First-principles data

A neutral $\mathrm{Hf_{i}}$ center in Hf$_{4}$GeC$_{2}$S [P$\bar{6}$m2, #187] (calculated in a cell of 32 atoms) was studied in HSEsol, where its electronic density of states near the Fermi level (within about 0.4 eV) equals 0.286 states/eV per atom.
Within optPBE-vdW, SnTiS2Te2 [Imm2] is found to have an electronic density of states near the Fermi level (within about 0.4 eV) of 0.371 states/eV per atom.
A $\mathrm{Sb_{P}}$ center in iron cobalt palladium phosphide (FeCoPd$_{2}$P$_{2}$) [P$\bar{4}$m2, #115] (site fraction 1/8) was studied in DFT-HSE06, where its electronic density of states near the Fermi level (within about 0.4 eV) equals 0.338 states/eV per atom.
Within r²SCAN+rVV10+SOC, a $\mathrm{As_{P}}$ center in Pd$_{4}$Sr$_{2}$PSb$_{3}$ [P$\bar{4}$m2, #115] (site fraction 1/4) is found to have an electronic density of states near the Fermi level (within about 0.4 eV) of 0.461 states/eV per atom.